Simulation summary

* ordered Mg₀.₂₅Cd₀.₇₅O in Cmmm, #65: r²SCAN magnetic moment 0.0 Bohr magnetons per atom
* GaAl3Sb4 in P-43m: r²SCAN+rVV10 magnetic moment 0.0 Bohr magnetons per atom
* Zr₂RuSb₂ in R3m, #160: r²SCAN magnetic moment 0.0 Bohr magnetons per atom
* Ba10CuB5N12 in P42/mnm: r²SCAN magnetic moment 0.0 Bohr magnetons per atom
* NaSi₆N₄ in P1, #1: r²SCAN magnetic moment 0.0 Bohr magnetons per atom
* Li₂SrO₂ in P3̄m1, #164: r²SCAN+rVV10 magnetic moment 0.0 Bohr magnetons per atom
* Hf₁₃Mo₃N₁₆ in R3m, #160: r²SCAN magnetic moment 0.0 Bohr magnetons per atom
* Na₂Zr₈N₉ in R3̄m, #166: r²SCAN+rVV10 magnetic moment 0.0 Bohr magnetons per atom
* Na₄Ge₂Se in Fd3̄m, #227: r²SCAN magnetic moment 0.0 Bohr magnetons per atom
* CuGa₅S₈ in P4̄, #81: r²SCAN magnetic moment 0.0 Bohr magnetons per atom
* CaNi35Zn44 in P-1: r²SCAN magnetic moment 0.0 Bohr magnetons per atom
* InPO₄ in I4₁/a, #88: r²SCAN magnetic moment 0.0 Bohr magnetons per atom